Relaxed structures from a DFT study of a Si dangling bond (backed by three O) near the interface of SiO2 on Si(001) (model 3)

They can include metastable forms and reference structures, such as a clean host or a free molecule. Learned potentials proposed many of the starting structures, and made any amorphous part.

A reaction's end (ClH7O69Si133), relaxed in r2SCAN:
210
Lattice="10.8886 0 0 0 10.8886 0 0.5359 0.1607 30.0152" pbc="T T T"
O 8.311 2.684 0.246
O 2.801 8.177 0.155
Si 4.381 4.092 0.64
Si 1.645 7.086 0.605
Si 3.922 9.299 0.625
Si 1.27 1.259 0.708
Si 7.238 1.547 0.779
Si 9.424 3.759 0.827
Si 7.434 7.361 0.778
Si 9.111 9.087 0.767
Si 2.806 5.4 1.853
Si 5.563 8.197 1.949
Si 2.822 0.021 1.966
Si 8.314 5.502 1.967
Si 0.078 8.194 1.967
Si 5.662 2.756 2.057
Si 8.284 10.835 2.115
Si 0.039 2.605 2.169
Si 4.216 1.373 3.33
Si 1.477 4.075 3.323
Si 4.209 6.752 3.267
Si 1.446 9.556 3.344
Si 6.973 4.151 3.398
Si 9.704 6.777 3.377
Si 6.824 9.554 3.419
Si 9.625 1.26 3.521
Si 2.842 8.145 4.638
Si 2.847 2.729 4.693
Si 0.153 5.423 4.738
Si 5.551 5.46 4.723
Si 8.27 8.156 4.692
Si 5.519 0.032 4.772
Si 8.285 2.73 4.761
Si 0.139 10.838 4.816
Si 1.496 1.367 6.093
Si 6.907 1.385 6.112
Si 4.202 4.086 6.076
Si 9.672 4.068 6.102
Si 1.511 6.806 6.067
Si 6.922 6.814 6.084
Si 4.163 9.509 6.068
Si 9.623 9.487 6.11
Si 8.291 5.436 7.431
Si 2.856 5.451 7.447
Si 11.012 8.139 7.437
Si 5.552 8.179 7.438
Si 2.831 10.879 7.444
Si 0.133 2.709 7.466
Si 5.556 2.743 7.456
Si 8.28 10.892 7.451
Si 4.194 1.368 8.785
Si 9.646 1.354 8.83
Si 1.5 4.076 8.806
Si 6.937 4.09 8.813
Si 4.214 6.813 8.823
Si 9.661 6.78 8.795
Si 1.464 9.519 8.802
Si 6.904 9.544 8.808
Si 8.282 8.149 10.119
Si 2.866 2.723 10.17
Si 8.284 2.728 10.19
Si 11.021 5.42 10.155
Si 5.59 5.452 10.176
Si 2.835 8.181 10.172
Si 5.542 10.928 10.154
Si 11.01 10.872 10.18
Si 1.51 1.351 11.518
Si 6.873 1.395 11.545
Si 4.24 4.084 11.538
Si 9.671 4.085 11.543
Si 1.495 6.769 11.514
Si 6.957 6.812 11.533
Si 9.616 9.491 11.495
Si 4.184 9.585 11.52
Si 10.956 8.085 12.829
Si 5.576 8.225 12.812
Si 8.211 10.843 12.812
Si 11.052 2.707 12.861
Si 2.903 5.45 12.889
Si 8.319 5.451 12.919
Si 2.847 10.923 12.947
Si 5.561 2.771 12.986
Si 9.595 1.313 14.074
Si 1.427 9.434 14.126
Si 1.556 4.055 14.224
Si 4.277 6.894 14.198
Si 6.968 4.157 14.343
Si 9.661 6.789 14.33
Si 6.881 9.528 14.257
Si 4.201 1.407 14.381
Si 10.885 10.751 15.387
Si 8.376 2.676 15.539
Si 2.814 8.177 15.519
Si 11.1 5.389 15.593
Si 5.766 5.766 15.64
Si 8.263 8.198 15.636
Si 3.045 2.976 15.747
Si 5.578 10.903 15.686
O 1.07 0.873 16.11
Si 10.115 3.641 16.788
Si 4.219 4.633 16.846
Si 7.266 1.151 16.936
Si 1.794 6.562 16.886
Si 3.998 9.627 16.899
Si 9.404 9.759 16.903
Si 0.831 2.006 17.242
O 2.344 2.61 17.244
Si 6.915 7.135 17.243
O 3.018 5.609 17.422
O 8.353 10.911 17.441
H 3.089 10.556 17.626
O 5.021 3.998 18.111
O 6.759 1.992 18.243
H 9.727 4.017 18.16
O 1.082 7.209 18.2
O 9.999 8.998 18.23
Si 5.393 8.537 18.381
O 0.331 1.228 18.571
Si 6.318 3.419 18.868
O 7.567 4.462 18.867
O 9.564 6.438 18.936
Si 10.623 7.676 18.945
Si 7.986 6.027 19.113
O 6.023 9.825 19.213
O 4.812 7.518 19.545
Si 10.925 1.24 20.155
O 5.846 3.194 20.379
O 11.046 8.113 20.444
O 9.334 1.207 20.511
O 4.691 0.843 20.638
O 0.682 2.603 20.715
O 7.715 6.309 20.704
Si 5.659 10.443 20.674
O 0.678 10.767 20.77
O 3.267 2.982 21.032
Si 4.6 7.703 21.148
Si 4.74 2.361 21.206
O 7.023 10.955 21.35
O 1.6 4.999 21.425
Si 10.893 9.42 21.384
O 3.076 7.286 21.497
O 4.929 9.252 21.507
Si 8.586 0.256 21.606
Si 1.798 3.384 21.567
O 9.302 9.694 21.564
O 5.566 6.754 22.026
Si 7.049 6.131 22.177
Si 2.364 6.106 22.337
O 5.265 2.516 22.729
O 6.995 4.58 22.659
O 0.673 9.146 22.811
O 8.771 0.908 23.067
O 1.549 2.882 23.1
O 3.502 5.252 23.114
O 7.83 6.965 23.331
H 2.315 1.298 23.405
Cl 3.117 0.267 23.464
O 1.395 6.727 23.462
Si 6.229 3.487 23.591
H 1.92 3.391 23.836
Si 0.693 8.077 24.011
O 7.244 2.549 24.428
O 10.092 7.687 24.438
Si 8.097 1.175 24.503
O 5.336 4.305 24.67
Si 3.936 5.095 24.655
Si 8.606 7.19 24.736
O 7.171 10.784 24.923
O 2.728 4.201 25.295
O 1.457 8.699 25.271
O 4.076 6.536 25.35
O 9.322 1.392 25.538
O 8.664 5.772 25.538
O 7.925 8.34 25.661
O 5.409 8.819 25.755
Si 6.864 9.538 25.925
O 0.76 2.664 26.146
H 2.907 10.61 26.165
Si 4.548 7.623 26.456
Si 2.173 9.407 26.538
Si 10.164 2.198 26.648
Si 2.035 3.545 26.605
O 9.362 3.571 26.992
Si 8.964 5.148 27.004
O 3.235 8.3 27.119
O 3.13 2.599 27.315
O 5.301 4.13 27.431
O 6.931 10.164 27.427
O 5.44 6.808 27.546
O 1.633 4.752 27.591
O 1.043 9.838 27.623
O 10.189 6 27.672
O 5.376 1.426 27.752
O 10.38 1.155 27.877
O 7.622 5.309 27.883
Si 4.569 2.798 28.017
Si 6.035 5.414 28.123
Si 6.148 0.203 28.497
Si 0.574 5.503 28.551
Si 10.997 10.72 28.601
O 9.851 9.741 29.207
O 1.367 6.7 29.291
O 5.087 10.16 29.295
H 7.687 7.297 29.357
O 7.204 0.892 29.5
O 4.389 3.097 29.601
O 10.894 4.425 29.604
H 2.316 2.337 29.699
O 5.754 5.334 29.725
O 0.929 0.291 29.915

A reaction's end (ClH7O69Si133), relaxed in r2SCAN:
210
Lattice="10.8886 0 0 0 10.8886 0 0.5359 0.1607 30.0152" pbc="T T T"
O 2.847 8.208 0.137
O 8.349 2.729 0.246
Si 4.405 4.132 0.626
Si 1.678 7.128 0.594
Si 3.983 9.308 0.642
Si 1.279 1.266 0.68
Si 7.277 1.586 0.764
Si 9.462 3.797 0.836
Si 7.459 7.381 0.785
Si 9.137 9.107 0.753
Si 2.825 5.427 1.846
Si 2.845 0.041 1.944
Si 5.688 2.787 2.039
Si 8.341 5.527 1.977
Si 0.105 8.222 1.962
Si 5.593 8.2 1.977
Si 8.305 10.858 2.101
Si 0.064 2.613 2.162
Si 4.238 1.396 3.312
Si 1.501 4.089 3.314
Si 4.227 6.76 3.278
Si 1.474 9.579 3.339
Si 6.995 4.168 3.398
Si 9.733 6.803 3.378
Si 6.855 9.576 3.421
Si 9.645 1.275 3.517
Si 2.861 8.161 4.64
Si 2.871 2.745 4.688
Si 0.175 5.436 4.735
Si 5.57 5.468 4.729
Si 8.297 8.176 4.696
Si 5.536 0.053 4.764
Si 8.304 2.743 4.76
Si 0.161 10.854 4.813
Si 1.517 1.383 6.09
Si 6.924 1.398 6.112
Si 4.221 4.095 6.082
Si 9.691 4.082 6.1
Si 1.53 6.819 6.068
Si 6.942 6.829 6.084
Si 4.184 9.526 6.065
Si 9.647 9.503 6.114
Si 8.308 5.447 7.432
Si 0.141 8.147 7.442
Si 5.569 8.191 7.437
Si 2.847 10.89 7.444
Si 0.15 2.721 7.466
Si 5.573 2.75 7.462
Si 2.873 5.461 7.45
Si 8.296 10.903 7.453
Si 4.208 1.375 8.79
Si 9.661 1.364 8.832
Si 1.515 4.085 8.81
Si 6.953 4.099 8.817
Si 4.23 6.824 8.825
Si 9.676 6.787 8.8
Si 1.482 9.527 8.805
Si 6.92 9.553 8.811
Si 8.293 8.154 10.124
Si 2.878 2.729 10.175
Si 8.297 2.734 10.196
Si 11.032 5.425 10.162
Si 5.602 5.459 10.18
Si 2.848 8.186 10.179
Si 5.553 10.931 10.16
Si 11.023 10.878 10.183
Si 1.522 1.356 11.524
Si 6.883 1.399 11.55
Si 4.251 4.091 11.543
Si 1.506 6.773 11.522
Si 6.968 6.816 11.54
Si 9.629 9.495 11.498
Si 4.197 9.588 11.53
Si 9.683 4.088 11.554
Si 10.962 8.085 12.836
Si 5.584 8.221 12.825
Si 8.218 10.842 12.814
Si 11.064 2.708 12.873
Si 2.911 5.451 12.9
Si 8.327 5.454 12.929
Si 5.57 2.776 12.99
Si 2.855 10.925 12.955
Si 9.6 1.309 14.077
Si 1.433 9.432 14.132
Si 1.568 4.055 14.242
Si 4.283 6.89 14.215
Si 9.668 6.789 14.343
Si 6.895 9.523 14.264
Si 4.208 1.414 14.386
Si 6.974 4.158 14.353
Si 10.887 10.747 15.393
Si 8.385 2.674 15.543
Si 2.814 8.174 15.53
Si 11.105 5.387 15.609
Si 5.766 5.754 15.662
Si 8.269 8.193 15.656
Si 5.589 10.907 15.677
Si 3.052 2.971 15.772
O 1.073 0.888 16.086
Si 10.117 3.637 16.804
Si 7.27 1.151 16.935
Si 4.219 4.629 16.884
Si 1.79 6.565 16.909
Si 4.005 9.641 16.884
Si 9.41 9.757 16.924
Si 0.83 1.991 17.249
O 2.344 2.595 17.264
Si 6.915 7.125 17.264
O 3.014 5.609 17.441
O 8.351 10.908 17.449
H 3.1 10.57 17.616
O 6.748 1.995 18.232
O 5.011 4.012 18.166
H 9.707 4.014 18.169
O 1.073 7.211 18.222
O 9.991 8.996 18.26
Si 5.372 8.534 18.371
O 11.211 1.163 18.546
Si 6.304 3.398 18.904
O 7.549 4.449 18.936
O 9.556 6.433 18.963
Si 10.614 7.673 18.975
Si 7.98 6.017 19.148
O 5.999 9.795 19.244
O 4.724 7.513 19.494
Si 10.918 1.186 20.133
O 5.833 3.094 20.403
O 9.326 1.117 20.479
O 11.031 8.103 20.478
O 0.651 2.562 20.671
O 7.719 6.32 20.74
Si 5.66 10.36 20.732
O 4.676 0.748 20.772
O 0.71 10.74 20.771
O 3.243 2.895 21.019
Si 4.528 7.637 21.103
Si 4.713 2.298 21.245
O 1.601 4.924 21.339
Si 10.946 9.409 21.432
O 7.046 10.837 21.388
O 2.999 7.25 21.458
O 4.923 9.153 21.535
Si 8.6 0.227 21.636
Si 1.771 3.308 21.554
O 9.372 9.696 21.709
O 5.464 6.606 21.91
Si 6.963 6.075 22.161
Si 2.311 6.034 22.273
O 6.964 4.515 22.618
O 5.198 2.482 22.783
O 0.81 9.119 22.828
O 8.742 1.001 23.04
O 1.491 2.834 23.069
O 3.461 5.229 23.082
O 1.296 6.609 23.383
O 7.575 6.932 23.393
Si 6.185 3.477 23.602
H 1.944 3.253 23.808
Si 0.602 7.955 23.929
O 9.934 7.662 24.101
Si 8.098 1.219 24.498
O 7.194 2.561 24.468
Si 3.906 5.131 24.622
O 5.317 4.357 24.651
Si 8.527 7.183 24.676
O 7.214 10.794 24.899
O 2.722 4.247 25.299
O 4.045 6.598 25.28
Cl 2.766 10.869 25.303
O 1.2 8.373 25.361
O 9.33 1.457 25.518
O 8.712 5.796 25.509
O 7.975 8.357 25.657
O 5.461 8.831 25.728
Si 6.908 9.556 25.91
O 0.752 2.734 26.193
Si 4.533 7.673 26.391
Si 2.004 9.319 26.383
Si 2.046 3.6 26.616
Si 10.152 2.251 26.653
O 9.331 3.613 27.012
Si 8.969 5.199 26.994
O 3.222 8.43 26.997
O 3.16 2.661 27.308
O 5.35 4.147 27.418
O 6.974 10.197 27.402
O 5.355 6.832 27.519
O 0.997 9.889 27.508
O 1.669 4.812 27.607
O 10.202 6.033 27.672
O 5.403 1.445 27.769
O 7.612 5.426 27.838
O 10.35 1.185 27.867
Si 4.603 2.829 28.012
H 3.032 0.51 28.079
Si 6.024 5.467 28.097
Si 6.213 0.231 28.493
H 3.174 10.839 28.538
Si 0.594 5.556 28.553
Si 10.987 10.745 28.559
O 9.876 9.739 29.183
O 1.383 6.768 29.278
O 5.236 10.144 29.343
H 7.699 7.319 29.366
O 7.284 0.95 29.458
O 4.41 3.134 29.594
O 10.928 4.485 29.62
H 2.328 2.369 29.696
O 5.758 5.382 29.701
O 0.935 0.309 29.867

A reaction's end (ClH7O69Si133), relaxed in r2SCAN:
210
Lattice="10.8886 0 0 0 10.8886 0 0.5359 0.1607 30.0152" pbc="T T T"
O 8.315 2.684 0.245
O 2.807 8.176 0.156
Si 4.397 4.092 0.63
Si 1.654 7.082 0.608
Si 3.928 9.297 0.629
Si 1.278 1.256 0.705
Si 7.243 1.545 0.78
Si 9.43 3.755 0.827
Si 7.441 7.359 0.779
Si 9.116 9.087 0.77
Si 2.819 5.397 1.85
Si 2.827 0.02 1.968
Si 8.32 5.5 1.968
Si 0.084 8.192 1.967
Si 5.569 8.195 1.951
Si 5.668 2.756 2.057
Si 8.288 10.835 2.118
Si 0.042 2.598 2.168
Si 4.22 1.373 3.331
Si 1.484 4.071 3.318
Si 4.214 6.75 3.269
Si 1.45 9.554 3.345
Si 6.977 4.151 3.4
Si 9.709 6.777 3.378
Si 6.828 9.553 3.421
Si 9.628 1.258 3.525
Si 2.845 8.143 4.639
Si 2.851 2.728 4.694
Si 0.159 5.42 4.736
Si 5.555 5.459 4.725
Si 8.274 8.155 4.694
Si 5.522 0.032 4.773
Si 8.288 2.729 4.763
Si 0.142 10.836 4.818
Si 1.498 1.367 6.094
Si 6.909 1.385 6.114
Si 4.204 4.086 6.078
Si 9.676 4.068 6.103
Si 1.514 6.805 6.068
Si 6.925 6.814 6.086
Si 4.165 9.508 6.069
Si 9.625 9.486 6.112
Si 8.293 5.436 7.433
Si 2.858 5.45 7.449
Si 11.014 8.137 7.439
Si 5.554 8.178 7.44
Si 2.832 10.878 7.447
Si 0.135 2.709 7.468
Si 5.557 2.742 7.459
Si 8.281 10.891 7.454
Si 4.193 1.368 8.788
Si 9.646 1.355 8.832
Si 1.5 4.075 8.809
Si 6.937 4.09 8.815
Si 4.214 6.814 8.825
Si 9.661 6.78 8.798
Si 1.464 9.519 8.805
Si 6.904 9.544 8.811
Si 8.281 8.149 10.122
Si 2.865 2.723 10.173
Si 8.283 2.728 10.193
Si 11.02 5.42 10.158
Si 5.59 5.452 10.179
Si 2.835 8.181 10.176
Si 5.54 10.928 10.157
Si 11.009 10.872 10.183
Si 1.508 1.352 11.523
Si 6.87 1.395 11.547
Si 4.238 4.084 11.541
Si 9.669 4.086 11.548
Si 1.494 6.769 11.517
Si 6.956 6.814 11.538
Si 9.614 9.493 11.497
Si 4.183 9.587 11.524
Si 10.954 8.085 12.83
Si 5.575 8.226 12.818
Si 8.206 10.843 12.814
Si 11.048 2.708 12.867
Si 2.901 5.45 12.893
Si 8.317 5.453 12.924
Si 5.559 2.771 12.99
Si 2.845 10.924 12.952
Si 9.585 1.315 14.078
Si 1.423 9.434 14.128
Si 1.553 4.058 14.23
Si 4.274 6.895 14.202
Si 6.964 4.159 14.347
Si 9.66 6.793 14.334
Si 6.878 9.531 14.264
Si 4.198 1.409 14.387
Si 10.88 10.754 15.386
Si 8.367 2.678 15.548
Si 2.809 8.177 15.521
Si 11.096 5.393 15.599
Si 5.763 5.767 15.644
Si 8.265 8.203 15.642
Si 5.574 10.906 15.694
Si 3.04 2.978 15.754
O 1.069 0.889 16.084
Si 10.108 3.646 16.791
Si 4.213 4.637 16.852
Si 1.789 6.566 16.894
Si 3.995 9.624 16.9
Si 9.403 9.768 16.913
Si 7.258 1.156 16.951
Si 0.823 2.006 17.234
Si 6.918 7.133 17.246
O 2.337 2.608 17.25
O 3.014 5.614 17.428
O 8.348 10.915 17.45
H 3.085 10.55 17.632
O 5.017 4.002 18.115
H 9.72 4.019 18.164
O 1.08 7.219 18.208
O 9.993 9.005 18.243
O 6.752 1.995 18.262
Si 5.393 8.535 18.381
O 11.194 1.194 18.538
Si 6.304 3.421 18.886
O 7.557 4.462 18.892
O 9.566 6.445 18.956
Si 10.622 7.685 18.956
Si 7.986 6.027 19.121
O 6.016 9.831 19.205
O 4.819 7.515 19.547
Si 10.928 1.266 20.127
O 5.81 3.201 20.392
O 9.345 1.217 20.515
O 11.055 8.139 20.452
O 0.685 2.653 20.61
O 4.694 0.838 20.66
O 7.714 6.321 20.709
Si 5.67 10.442 20.673
O 0.704 10.806 20.767
O 3.243 2.962 21.11
Si 4.722 2.356 21.235
Si 4.609 7.701 21.151
O 1.627 5.033 21.336
O 7.045 10.944 21.332
Si 10.922 9.457 21.377
O 3.079 7.317 21.505
O 4.956 9.245 21.508
Si 8.598 0.277 21.617
Si 1.753 3.41 21.553
O 9.342 9.724 21.612
O 5.558 6.734 22.027
Si 7.046 6.125 22.179
Si 2.352 6.112 22.302
O 7.006 4.571 22.654
O 5.284 2.492 22.751
O 0.77 9.209 22.796
O 1.324 2.988 23.048
O 8.748 0.944 23.071
O 3.47 5.258 23.105
H 2.187 10.539 23.154
O 7.819 6.967 23.331
O 1.354 6.736 23.409
Cl 3.211 0.346 23.522
Si 6.234 3.494 23.6
H 1.862 3.243 23.804
Si 0.703 8.096 23.981
O 10.076 7.779 24.365
Si 8.088 1.191 24.518
O 7.237 2.568 24.466
Si 3.917 5.101 24.64
O 5.331 4.333 24.65
Si 8.618 7.218 24.716
O 7.162 10.795 24.927
O 1.475 8.707 25.242
O 2.742 4.19 25.298
O 4.054 6.546 25.333
O 9.319 1.391 25.547
O 8.736 5.805 25.517
O 7.928 8.349 25.656
O 5.409 8.818 25.759
Si 6.862 9.541 25.926
O 0.767 2.655 26.149
H 2.892 10.617 26.174
Si 4.538 7.621 26.445
Si 2.166 9.406 26.535
Si 10.169 2.203 26.648
Si 2.043 3.538 26.601
O 9.374 3.586 26.979
Si 8.986 5.165 26.987
O 3.227 8.301 27.113
O 3.133 2.591 27.319
O 5.314 4.117 27.419
O 6.936 10.159 27.429
O 5.422 6.796 27.535
O 1.638 4.746 27.588
O 1.016 9.826 27.6
O 5.381 1.418 27.747
O 10.2 6.008 27.684
O 7.624 5.331 27.835
O 10.378 1.163 27.882
Si 4.576 2.792 28.012
Si 6.04 5.41 28.103
Si 6.153 0.2 28.498
Si 0.586 5.497 28.554
Si 10.996 10.722 28.594
O 9.852 9.749 29.213
O 1.381 6.694 29.294
O 5.092 10.158 29.298
H 7.694 7.294 29.357
O 7.208 0.892 29.501
O 4.402 3.095 29.597
O 10.902 4.42 29.606
H 2.328 2.347 29.712
O 5.777 5.324 29.708
O 0.956 0.286 29.893

A reaction's end (ClH7O69Si133), relaxed in r2SCAN:
210
Lattice="10.8886 0 0 0 10.8886 0 0.5359 0.1607 30.0152" pbc="T T T"
O 2.819 8.2 0.141
O 8.338 2.706 0.234
Si 4.422 4.118 0.636
Si 1.665 7.107 0.602
Si 3.942 9.323 0.612
Si 1.328 1.335 0.747
Si 7.26 1.565 0.754
Si 9.455 3.77 0.828
Si 7.485 7.399 0.762
Si 9.183 9.124 0.767
Si 2.828 5.413 1.843
Si 5.593 8.217 1.928
Si 2.855 0.044 1.975
Si 8.349 5.528 1.956
Si 0.12 8.215 1.986
Si 5.702 2.781 2.054
Si 8.308 10.859 2.101
Si 0.045 2.623 2.201
Si 4.252 1.396 3.331
Si 1.5 4.095 3.328
Si 4.236 6.768 3.254
Si 7.009 4.173 3.396
Si 9.732 6.795 3.38
Si 1.481 9.579 3.356
Si 6.851 9.57 3.407
Si 9.634 1.271 3.535
Si 2.873 8.158 4.639
Si 2.872 2.744 4.694
Si 0.178 5.44 4.745
Si 5.574 5.474 4.716
Si 8.292 8.172 4.69
Si 5.549 0.047 4.769
Si 8.304 2.748 4.771
Si 0.158 10.851 4.822
Si 1.517 1.382 6.095
Si 6.928 1.399 6.118
Si 4.225 4.101 6.076
Si 9.696 4.082 6.108
Si 1.536 6.822 6.071
Si 6.942 6.828 6.082
Si 4.19 9.523 6.067
Si 9.643 9.497 6.114
Si 8.308 5.447 7.433
Si 0.142 8.148 7.442
Si 5.572 8.189 7.44
Si 2.85 10.888 7.444
Si 0.153 2.72 7.471
Si 5.571 2.752 7.461
Si 2.876 5.461 7.45
Si 8.299 10.902 7.456
Si 4.208 1.376 8.789
Si 9.664 1.363 8.834
Si 1.518 4.085 8.811
Si 6.953 4.098 8.816
Si 4.231 6.823 8.826
Si 9.677 6.787 8.799
Si 1.482 9.528 8.805
Si 6.922 9.552 8.812
Si 8.295 8.154 10.124
Si 2.879 2.728 10.175
Si 8.297 2.733 10.195
Si 11.033 5.424 10.161
Si 5.603 5.457 10.179
Si 2.848 8.186 10.178
Si 5.553 10.932 10.159
Si 11.025 10.877 10.184
Si 1.522 1.355 11.524
Si 6.884 1.398 11.549
Si 4.252 4.089 11.542
Si 1.506 6.773 11.52
Si 6.969 6.815 11.538
Si 9.629 9.495 11.498
Si 4.196 9.588 11.527
Si 9.683 4.087 11.552
Si 10.963 8.085 12.835
Si 5.583 8.22 12.82
Si 8.219 10.842 12.813
Si 11.062 2.707 12.87
Si 2.91 5.45 12.896
Si 8.327 5.452 12.926
Si 5.569 2.773 12.99
Si 2.854 10.924 12.953
Si 9.599 1.31 14.077
Si 1.432 9.432 14.131
Si 1.566 4.054 14.236
Si 4.282 6.89 14.209
Si 9.667 6.789 14.339
Si 6.892 9.523 14.259
Si 4.207 1.41 14.385
Si 6.974 4.156 14.351
Si 10.886 10.746 15.393
Si 8.381 2.673 15.544
Si 2.815 8.173 15.526
Si 11.104 5.387 15.602
Si 8.265 8.192 15.649
Si 5.764 5.754 15.655
Si 5.586 10.9 15.678
Si 3.05 2.971 15.765
O 1.072 0.881 16.095
Si 10.116 3.639 16.796
Si 7.266 1.145 16.933
Si 4.217 4.627 16.875
Si 1.791 6.562 16.901
Si 4.003 9.632 16.889
Si 9.407 9.754 16.918
Si 0.828 1.997 17.245
O 2.342 2.598 17.258
Si 6.909 7.126 17.254
O 3.014 5.608 17.435
O 8.349 10.904 17.447
H 3.096 10.565 17.616
O 6.739 1.982 18.232
O 5.007 4.003 18.155
H 9.717 4.014 18.165
O 1.075 7.209 18.213
O 9.99 8.992 18.251
Si 5.369 8.528 18.383
O 11.202 1.189 18.55
Si 6.3 3.392 18.894
O 7.549 4.438 18.907
O 9.556 6.426 18.943
Si 10.613 7.667 18.963
Si 7.979 6.007 19.115
O 5.986 9.799 19.248
O 4.737 7.506 19.515
Si 10.913 1.202 20.137
O 5.83 3.1 20.396
O 9.321 1.133 20.488
O 11.031 8.097 20.466
O 0.651 2.571 20.689
O 7.703 6.312 20.701
Si 5.649 10.37 20.734
O 4.664 0.76 20.774
O 0.699 10.743 20.752
O 3.243 2.923 21.027
Si 4.539 7.638 21.124
Si 4.709 2.311 21.245
O 1.579 4.932 21.404
Si 10.937 9.41 21.409
O 7.036 10.852 21.385
O 3.014 7.238 21.482
O 4.916 9.163 21.543
Si 8.594 0.224 21.63
Si 1.769 3.313 21.579
O 9.359 9.686 21.674
O 5.488 6.627 21.945
Si 6.988 6.069 22.14
Si 2.316 6.043 22.32
O 6.978 4.51 22.595
O 5.202 2.492 22.781
O 0.801 9.138 22.807
O 8.75 0.966 23.049
O 1.505 2.801 23.085
O 3.462 5.221 23.115
O 7.679 6.911 23.335
O 1.331 6.657 23.439
Si 6.205 3.481 23.59
H 1.983 3.185 23.827
Si 0.635 8.017 23.954
O 9.977 7.714 24.198
O 7.218 2.564 24.449
Si 8.095 1.205 24.498
O 5.356 4.369 24.648
Si 3.923 5.103 24.649
Si 8.546 7.186 24.668
O 7.176 10.806 24.902
O 2.775 4.171 25.322
O 4.025 6.563 25.323
O 1.265 8.529 25.342
Cl 2.967 10.933 25.364
O 9.325 1.42 25.526
O 8.721 5.806 25.514
O 7.886 8.341 25.592
O 5.412 8.828 25.701
Si 6.857 9.553 25.888
O 0.743 2.724 26.174
Si 4.527 7.662 26.403
Si 2.104 9.408 26.397
Si 10.147 2.239 26.643
Si 2.038 3.573 26.63
H 10.121 8.587 26.674
O 9.312 3.593 26.983
Si 8.949 5.177 26.99
O 3.235 8.426 27.026
H 9.799 8.489 27.329
O 3.099 2.63 27.398
O 5.268 4.163 27.414
O 6.923 10.169 27.397
O 5.37 6.845 27.53
O 1.168 10.037 27.544
O 1.647 4.82 27.573
O 5.388 1.452 27.72
O 10.165 5.985 27.72
O 7.579 5.377 27.817
O 10.356 1.205 27.88
Si 4.576 2.817 28.019
Si 5.998 5.457 28.093
Si 6.159 0.228 28.469
Si 0.583 5.52 28.563
Si 11.078 10.816 28.578
O 9.996 9.786 29.221
O 1.357 6.737 29.298
H 7.742 7.322 29.341
O 5.1 10.194 29.284
O 7.225 0.916 29.468
O 4.479 3.09 29.613
O 10.957 4.417 29.619
O 5.755 5.375 29.701
H 2.4 2.493 29.836
O 1.038 0.411 29.855
